DFT results

We ran OFR2 on Ni2Se3 (R-3c) and found that its density of states within about 0.2 eV of the Fermi level is 0.585 states/eV per atom.
We ran DFT-r2SCAN on Cu8Ir (I4/mmm) and found that its volume is 12 Å³/atom.
When Mg substituting for Ni in Ni2SiO4 (Fd-3m) (1 in 8) is calculated with DFT-HSE06, the substitution energy is -2.8 eV.
We ran DFT (LDA) on the (10-10) surface of HfPdIn (P-62m) (6.6 Å film) and found that its density of states within about 0.2 eV of the Fermi level is 1.025 states/eV per atom.
We ran SevenNet-0 (machine-learned potential) on Mo2WTa3 (P4/mmm) and found that its lowest optical phonon at the zone centre (negative if imaginary) is 64.38 cm⁻¹.
When Lu substituting for Nb in NbTe4 (C2/c) (1 in 6) is calculated with WC (remark: doubtful: it includes the strain energy of another functional's geometry), the substitution energy is -1.6 eV.
When Bi2Sb2STe5 (Cm) is calculated with DFT (LDA), the bulk modulus is 39 GPa.
We ran vdW-DF-C09 on La at the Ca position (14-fold site) in Pd2Ca3 (R-3) (sublattice concentration 1/18) (remark: doubtful: it includes the strain energy of another functional's geometry) and found that its substitution energy is 0.0 eV.